{"compound": "BaCdMnO₄", "space_group": "Fmm2, #42", "method": "PET-OMat-S (machine-learned potential)", "highest Γ-point phonon frequency of the simulation cell [cm-1]": 606.9}